Calculated properties

tetragonal Au5Al3 (space group P4/mmm)
functional: MACE-MPA-0 (machine-learned potential)
bulk modulus K: 134 GPa

cinnabar (mercuric sulfide)
functional: r²SCANh
calculated smallest valence-to-conduction band gap at the same k-point: 2.564 eV
experiment: band gap 2.1 eV (cinnabar (alpha), direct)

Cr3RuAl4 (space group P4/mmm)
functional: PBEsol
magnetization M: 1.03 Bohr magnetons per atom

MnAu4Cd3 (space group I4/mmm)
functional: WC
magnetization M: 0.51 Bohr magnetons per atom

hexagonal Fe6GaGe2 (space group P-62m)
functional: MACE-MPA-0 (machine-learned potential)
lowest zone-centre optic mode frequency (negative when imaginary): 31.78 cm^-1

tetragonal HfMn2Ni9 (space group P4/mmm)
functional: PET-OMat-S (machine-learned potential)
remark: without LO-TO splitting
highest phonon wavenumber at q = 0 (without LO–TO splitting): 275 cm^-1

tetragonal Hf3VCo4 (space group P4/mmm), biaxial ε_∥ = -2%, (001) plane
functional: r2SCAN
remark: doubtful
mean atomic volume: 14.6 Å³ per atom

monoclinic PAsTe3 (space group P2_1/m)
functional: optB88-vdW
remark: doubtful: it includes the strain energy of another functional's geometry
heat of formation: 0.13 eV atom⁻¹